Simulation summary

crystal; space group; system; theory; computed bandgap energy [eV]
C₂H₆Cd; No. 14; at 6 GPa; r2SCAN+D4+SOC; 4.1